DFT results

When a 2D slab of Nb2Sn3S7Se3 in Cm (thickness of 2 layers) is calculated with rVV10, the computed band gap is 0.2 eV.